First-principles data

| formula | space group | case | theory | remark | max. atomic spin moment ms [μ_B] |
|---|---|---|---|---|---|
| rhombohedral AlLaO₃ | - | point defect v_Al⁰, 40-site supercell | PBEsol | - | 0.207 |
| α-cristobalite SiO2 | P41212 | neutral H interstitial, 24-atom cell | PBE | doubtful | 0.380 |